Simulation summary

Crystal  Space group  System  Theory  Volume per atom [Å³ per atom]
AlInSbBi  Pmm2  -1.6% biaxial strain parallel to (010)  PET-OMAD-S+D3(BJ) (machine-learned potential)  31.4